{"formula": "gaseous GeCl(OH)3⁺", "case": "doublet, cation of: chlorotrihydroxygermane", "xc": "ωB97X-D3(BJ)", "max. bond angle O-Ge-O [°]": 118}